- Heusler Co2MnGa in Fm-3m, j: 1.1, double counting: fixed, bands: r2scan, kelvin: 600: r2SCAN+DMFT at 600 K with J = 1.1 eV and a fixed double counting, paramagnetic, with an assumed rate for phonons paramagnetic ρ_DMFT(600 K) 148 uOhm cm, Seebeck coefficient S of the paramagnetic phase at T = 600 K from DMFT 13 μV/K
- GdCo2In in Pmma, j: 1.2, double counting: fixed, bands: r2scan, kelvin: 600: r2SCAN+DMFT at 600 K with J = 1.2 eV and a fixed double counting, paramagnetic, with an assumed rate for phonons paramagnetic ρ_DMFT(600 K) 91.7 uOhm cm
- Fe4RhGe in P4/mmm, j: 1.0, double counting: fixed, bands: r2scan, kelvin: 600: r2SCAN+DMFT at 600 K with J = 1 eV and a fixed double counting, paramagnetic, with an assumed rate for phonons paramagnetic ρ_DMFT(600 K) 136 uOhm cm, Seebeck coefficient S of the paramagnetic phase at T = 600 K from DMFT 7.1 μV/K
- Fe13Ga3 in Amm2: r2SCAN+DMFT at 600 K with a fixed double counting, paramagnetic, with an assumed rate for phonons paramagnetic ρ_DMFT(600 K) 132 uOhm cm, Seebeck coefficient S of the paramagnetic phase at T = 600 K from DMFT 3 μV/K
- Mn2Fe3Al4 in P-3m1: r2SCAN+DMFT at 600 K with a fixed double counting, paramagnetic, with an assumed rate for phonons paramagnetic ρ_DMFT(600 K) 152 uOhm cm, Seebeck coefficient S of the paramagnetic phase at T = 600 K from DMFT 1 μV/K
- NbMoO4 in Cmmm, double counting: fixed, bands: r2scan, kelvin: 600: r2SCAN+DMFT at 600 K with a fixed double counting, paramagnetic, with an assumed rate for phonons (remark: with mostly assumed scattering) paramagnetic ρ_DMFT(600 K) 346 uOhm cm, Seebeck coefficient S of the paramagnetic phase at T = 600 K from DMFT -54.7 μV/K
- Mn2FeSn3 in Cmmm: r2SCAN+DMFT at 600 K with a fixed double counting, paramagnetic, with an assumed rate for phonons paramagnetic ρ_DMFT(600 K) 225 uOhm cm, Seebeck coefficient S of the paramagnetic phase at T = 600 K from DMFT -11 μV/K
- V6O13 (hexavanadium tridecaoxide) in C2/m, double counting: fixed, bands: r2scan, kelvin: 600: r2SCAN+DMFT at 600 K with a fixed double counting, paramagnetic, with an assumed rate for phonons paramagnetic ρ_DMFT(600 K) 571 uOhm cm
- CoRu in Pmma, double counting: fixed, bands: pbesol, kelvin: 600: PBEsol+DMFT at 600 K with a fixed double counting, paramagnetic, with an assumed rate for phonons (remark: with mostly assumed scattering) paramagnetic ρ_DMFT(600 K) 25 uOhm cm, Seebeck coefficient S of the paramagnetic phase at T = 600 K from DMFT 8 μV/K
- inverse Heusler Fe2CoSi in F-43m, j: 0.3, double counting: fixed, bands: r2scan, kelvin: 600: r2SCAN+DMFT at 600 K with J = 0.3 eV and a fixed double counting, paramagnetic, with an assumed rate for phonons paramagnetic ρ_DMFT(600 K) 104 uOhm cm
- NiOsO4 in Cmmm, u: 12.0, double counting: following, bands: r2scan, kelvin: 600: r2SCAN+DMFT at 600 K with U = 12 eV, paramagnetic, with an assumed rate for phonons paramagnetic ρ_DMFT(600 K) 582 uOhm cm, Seebeck coefficient S of the paramagnetic phase at T = 600 K from DMFT 8.8 μV/K
- B2 MnZn: r2SCAN+DMFT at 600 K with a fixed double counting, paramagnetic, with an assumed rate for phonons paramagnetic ρ_DMFT(600 K) 242 uOhm cm
- Fe8Al2Si in C2/m, j: 0.95, double counting: fixed, bands: r2scan, kelvin: 600: r2SCAN+DMFT at 600 K with J = 0.95 eV and a fixed double counting, paramagnetic, with an assumed rate for phonons paramagnetic ρ_DMFT(600 K) 162 uOhm cm, Seebeck coefficient S of the paramagnetic phase at T = 600 K from DMFT -7 μV/K
- SmMn6Sn4Ge2 in P6/mmm, j: 0.85, double counting: fixed, bands: r2scan, kelvin: 600: r2SCAN+DMFT at 600 K with J = 0.85 eV and a fixed double counting, paramagnetic, with an assumed rate for phonons paramagnetic ρ_DMFT(600 K) 217 uOhm cm, Seebeck coefficient S of the paramagnetic phase at T = 600 K from DMFT -1 μV/K
- MnFe3Al4 in P4/mmm: r2SCAN+DMFT at 600 K with a fixed double counting, paramagnetic, with an assumed rate for phonons paramagnetic ρ_DMFT(600 K) 102 uOhm cm, Seebeck coefficient S of the paramagnetic phase at T = 600 K from DMFT -3 μV/K
- MnCoGa in I4mm, j: 0.64, double counting: fixed, bands: r2scan, kelvin: 600: r2SCAN+DMFT at 600 K with J = 0.64 eV and a fixed double counting, paramagnetic, with an assumed rate for phonons paramagnetic ρ_DMFT(600 K) 143 uOhm cm, Seebeck coefficient S of the paramagnetic phase at T = 600 K from DMFT -9 μV/K
- MnFeSn in P-3m1: r2SCAN+DMFT at 600 K with a fixed double counting, paramagnetic, with an assumed rate for phonons paramagnetic ρ_DMFT(600 K) 200 uOhm cm
- Fe5Co4 in I4/mmm, u: 6.2, double counting: fixed, bands: r2scan, kelvin: 600: r2SCAN+DMFT at 600 K with U = 6.2 eV and a fixed double counting, paramagnetic, with an assumed rate for phonons paramagnetic ρ_DMFT(600 K) 79 uOhm cm, Seebeck coefficient S of the paramagnetic phase at T = 600 K from DMFT -6 μV/K
- Fe2Co3Ge in P-3m1, j: 0.3, double counting: fixed, bands: r2scan, kelvin: 600: r2SCAN+DMFT at 600 K with J = 0.3 eV and a fixed double counting, paramagnetic, with an assumed rate for phonons paramagnetic ρ_DMFT(600 K) 78 uOhm cm
- Tl2Ru2O7 in Fd-3m, double counting: following, bands: pbesol, kelvin: 600: PBEsol+DMFT at 600 K, paramagnetic, with an assumed rate for phonons paramagnetic ρ_DMFT(600 K) 284 uOhm cm, Seebeck coefficient S of the paramagnetic phase at T = 600 K from DMFT 2.1 μV/K
- double perovskite Ba2YReO6, j: 0.1, double counting: following, bands: r2scan, kelvin: 600: r2SCAN+DMFT at 600 K with J = 0.1 eV, paramagnetic, with an assumed rate for phonons paramagnetic ρ_DMFT(600 K) 461 uOhm cm
- Mn5Ga2Si in I4/mmm: r2SCAN+DMFT at 600 K with a fixed double counting, paramagnetic, with an assumed rate for phonons paramagnetic ρ_DMFT(600 K) 152 uOhm cm, Seebeck coefficient S of the paramagnetic phase at T = 600 K from DMFT 1 μV/K
- Cu2MnAl Heusler alloy in Fm-3m, double counting: following, bands: r2scan, kelvin: 600: r2SCAN+DMFT at 600 K, paramagnetic, with an assumed rate for phonons paramagnetic ρ_DMFT(600 K) 114 uOhm cm, Seebeck coefficient S of the paramagnetic phase at T = 600 K from DMFT 14.6 μV/K
- Bi5Ru2O12 in C2/m, j: 0.9, double counting: following, bands: r2scan, kelvin: 600: r2SCAN+DMFT at 600 K with J = 0.9 eV, paramagnetic, with an assumed rate for phonons paramagnetic ρ_DMFT(600 K) 6858 uOhm cm